Computed values

DFT-r2SCAN predicts that ScZrIrPd (F-43m) has a reflectance (450 nm) of 30 %, a reflectance (550 nm) of 41 %, a reflectance (633 nm) of 57 % and a reflectance (650 nm) of 58 %.
r2SCAN+rVV10 predicts that the 99Ru nuclear gamma resonance (NGR) spectrum of rubidium potassium ruthenium sulfide (RbKRu₂S₄) (C2) has a mean isomer shift against Ru metal of -0.29 mm/s.
r2SCAN+rVV10 predicts that Pd3AuBi8 (R-3) has a colour CIELAB (L*) of 86, a colour CIELAB (a*) of -1, a colour CIELAB (b*) of 0.00 and a colour CIELAB (C*) of 1.
r2SCAN + spin-orbit coupling predicts that Fr₂GeB₄O₉ (C2) has a r2SCAN gap with the coupling of 4.72 eV.
DFT-r2SCAN predicts that the Sc-Mg-Hf compound ScMg₂Hf (P4mm) has a quadrupole coupling size (Hf) of 1024 MHz and a highest NQR line (Hf) of 219 MHz.
r2SCAN+rVV10 predicts that cesium yttrium iodide (Cs₄YI₇) (C2/m) has a formation energy of -1.71 eV per atom.
r2SCAN+rVV10 predicts that strontium gallium antimonide (Sr₃GaSb₃) (P2₁/c) has a hole mass (at 14° from c) of 0.25 m_e, a hole mass (at 14° from the normal to the bc plane) of 0.62 m_e and a hole mass (along b) of 0.63 m_e.
Experimentally, LuRhO3 (Pnma) has a band gap of 2.2 eV. DFT-HSE06 gives LuRhO3 (Pnma) a calculated least direct gap of 2.80 eV and a calculated band gap with spin-orbit coupling of 2.75 eV.
DFT-r2SCAN gives the Mg-Hf-Zr-Cu compound MgHfZrCu (P4mm) a reflectance (450 nm) of 60 %, a reflectance (550 nm) of 57 %, a reflectance (633 nm) of 61 % and a reflectance (650 nm) of 61 %.
r2SCAN + spin-orbit coupling gives silver hafnium telluride (Ag₂HfTe₃) (C2/m) a valence spin splitting of 0.00 meV, a valence spin splitting coefficient α of 0.00 eV Å, a conduction spin splitting of 0.00 meV and a conduction spin splitting coefficient α of 0.00 eV Å.
DFT-r2SCAN predicts that Zr₆C₂N (P4₂/mnm) has a mean interband ε2 from 800 to 2500 nm of 21.
r2SCAN+rVV10 predicts that C10H8N2O4 (C2/c) has a formation energy of -0.23 eV per atom.